First-principles data

| compound | symmetry | case | expt. | functional | remark | result |
|---|---|---|---|---|---|---|
| RaNa4P2 | R-3m, No. 166 | - | - | PBEsol | - | heat of formation -0.48 eV/atom |
| MgTe | Fm-3m | - | - | r2SCAN | doubtful | orientationally averaged electronic relative permittivity εr,∞ 7.504; static refractive index n(0) averaged over directions 2.739 |
| SnCd3S4 | I-42m, No. 121 | - | - | mBEEF | - | volume 27.8 Å^3/atom |
| ordered InAs0.2Sb0.8 | I-4, No. 82 | - | - | HSE06 | doubtful: the gap is so narrow that the bands may be inverted | directionally averaged hole effective mass (harmonic mean) 0.043 mₑ |
| Sr2BiBr2 | I4/mmm | - | - | PBEsol | without LO-TO splitting | maximum zone-center phonon frequency (no LO-TO splitting) 173 cm⁻¹ |
| Ga2S3 | Cm | - | Ga2S3 (Cc): formation enthalpy = -516.3 kJ/mol (298 K) | HSE06 | - | heat of formation -0.79 eV/atom |
| Zn4Cd2Se4STe | P1, No. 1 | - | - | PET-MAD-S 1.6 (machine-learned potential) | - | volume 25.0 Å^3/atom |
| Si3C | Imm2 | -3% biaxial strain in the (001) plane | - | Tersoff (force field) | - | volume 13.9 Å^3/atom |